Calculated properties

Calculations on Rb3K4LiCl8 in C2/m with r2SCAN+rVV10 yield a volume of 30.8 Å³/atom.

With r2SCAN meta-GGA, we obtain for the Fr-In-Sn compound FrInSn in No. 129 a volume of 39.9 Å³/atom.

Calculations on the cesium barium neptunium oxide Cs$_2$BaNp$_2$O$_7$ in No. 139 with r2SCAN meta-GGA yield a volume of 18.9 Å³/atom.

With r2SCAN meta-GGA, we obtain for the yttrium copper silicide Y$_3$CuSi$_3$ in No. 12 a volume of 20.1 Å³/atom.

With r2SCAN meta-GGA, we obtain for the sodium lithium titanium nitride NaLiTiN$_2$ in No. 12 a volume of 12.7 Å³/atom.

Calculations on the Fe-Rh compound Fe$_5$Rh$_3$ in No. 229 with r2SCAN meta-GGA yield a volume of 13.1 Å³/atom.

With r2SCAN meta-GGA, we obtain for MgSbAsO6 in P-31c a volume of 10.8 Å³/atom.

With r2SCAN+U, we obtain for the lithium yttrium chromium oxide LiY$_2$CrO$_6$ in No. 14 a volume of 10.7 Å³/atom.